quartz (silica) [P3_221], Hg_Si center, charge +1, spin 3/2, about C1 symmetry, nucleus: Si with 4 O at 1.60 to 1.67 Å, 1.67 Å from the atom with the most spin by HSE (remark: a lower, rearranged state exists; the ground state is unsure; the isotropic part lacks core polarization) -> weakest principal silicon-29 hyperfine coupling 10.4 MHz, ²⁹Si hyperfine parameter A_2 (principal values ordered by magnitude) 11.1 MHz, largest-magnitude principal value of the ²⁹Si hyperfine tensor 11.7 MHz
gaseous Zr(NMe2)3(O2CH), name: tris(dimethylamido)(formato)zirconium by binary-encounter-Bethe (BEB) theory on G0W0 levels//ωB97X-D3(BJ) (remark: not checked against measurements) -> Maxwellian electron-impact ionization rate coefficient at T_e = 2 eV 1.3e-15 m³/s, Maxwellian electron-impact ionization rate coefficient at T_e = 3 eV 8.8e-15 m³/s, Maxwellian electron-impact ionization rate coefficient at T_e = 5 eV 5.2e-14 m³/s, Maxwellian electron-impact ionization rate coefficient at T_e = 10 eV 2.5e-13 m³/s
GaAl3P4 [P-43m], Sn on Ga's site, an ordered alloy by r²SCAN -> Bader charge of the Sn atom in charge state +1 1.08 e
SiH2(SiH3)-H + H2O2 + F⁻ reaction in water oxidizing the Si-H bond (silicon cluster model), 3 further explicit H2O molecules, [etchant] 1 M, preassociated, alternative path, multistep oxidation pathway by ωB97M-V/C-PCM//B3LYP-D4 (remark: this method missed its lab check) -> Gibbs free energy barrier at 25 °C (largest rise from the reactants or any preceding minimum) 125.8 kJ mol⁻¹
HfO2:(La,Ta) in the polar Pca2₁ phase, on 6.25% and 6.25% of cation sites respectively, (001)-oriented film at +2% epitaxial strain, biaxial, one Hf28La2Ta2O64 special quasirandom structure, uniform switching through the Pbcm phase, oxygen ions passing through the cation planes by r2SCAN+rVV10 (remark: not checked against measurements) -> activation barrier for ferroelectric switching 164.9 meV per formula unit, total energy change on polarization reversal with the dopant configuration frozen 0.1 meV per formula unit, ferroelectric polarization P_s along c, half of the total reversal 2P_s 72.1 μC/cm2
polar Pca2_1 ZrO2(001) slab between the Ti faces of two TiN(111) electrodes shorted together, 8 cation planes thick, rock-salt TiN strained to fit the film, abrupt single-domain model, polarization counted from cubic fluorite, with 1/2 H added for each outermost cation at its top interface, at the bottom electrode by LDA on r2SCAN+rVV10 geometries (remark: the same calculation in r2SCAN+rVV10 missed its lab check; a band edge is near the Fermi level in r2SCAN+rVV10, so carriers may spill into the film; electrons in the film probably pin an interface's barrier; includes any change in the interface's bonding) -> electron barrier change ΔΦ_n upon polarization switching (away from the electrode minus toward it) 0.49 eV
Ta2N (ditantalum nitride) [P-31m], Os diffusion by exchange with a vacancy, substituting for Ta, as a complex with a vacant Ta site by RPBE on r2SCAN geometries (remark: not checked against measurements) -> solute–vacancy binding enthalpy at 0 K (positive when the pair is bound) 0.60 eV
aqueous species Co(C5HF6O2)(H2O)4⁺, octahedral, quartet, ligand bound by 2 carbonyl O; ligand, in any protonation state: hexafluoroacetylacetonate by B3LYP-D4/C-PCM with 12 explicit outer waters -> mean interatomic distance from Co to the ligand's carbonyl O 2.093 Å, average Co–OH₂ bond length 2.133 Å, no. of H-bonds donated to outer H₂O 7, number of solute–outer water hydrogen bonds with the solute as acceptor 4